Computed values

[DFT-r2SCAN] In2Zr6P3S6 (space group C2/m): magnetic moment = 0.0 Bohr magnetons per atom
[r²SCAN+rVV10] rhombohedral SnCN2 (space group R-3m, no. 166): heat of formation = 0.2 eV/atom
[r²SCAN+rVV10] orthorhombic RaSn2Se5 (110) (space group Pbam, no. 55): surface energy σ = 0.3 J m-2
[r²SCAN+rVV10] trigonal BaSn2Te2 (11-21) (space group P-3m1, no. 164) (remark: perhaps lowered by a distortion): surface energy σ = 0.5 J m-2
[DFT-r2SCAN] Hf3AlC2 (space group P-3m1), neutral Al vacancy, Al-rich: formation energy = 1.1 eV
[DFT-r2SCAN] W4Al3B4 (space group Immm): heat of formation = -0.3 eV/atom
[DFT-r2SCAN] TbNiIn (space group P-62m): G = 30 GPa, Young's modulus E = 82 GPa
[DFT-r2SCAN] orthorhombic YBiAl2O6 (space group Pmc21, no. 26): G = 114 GPa, Young's modulus E = 287 GPa
[DFT-PBEsol] cubic Nd3SbTe3 (space group P213, no. 198): bulk modulus = 62 GPa
[RPBE] orthorhombic Pd4InAl (010) (space group Pmc21, no. 26) (remark: on (010), nearest to Pd): RPBE activation energy for H2 dissociation from the gas phase = 0.42 eV, E_TS for H2 dissociation in RPBE = 0.42 eV
[DD-RSH-CAM with spin-orbit coupling] monoclinic MgZn3O4 (space group Cm, no. 8): computed E_g^dir − E_g (DD-RSH-CAM) = 0.00 eV
[r²SCAN+rVV10] orthorhombic SiSF2 (space group Amm2, no. 38): bulk modulus = 20 GPa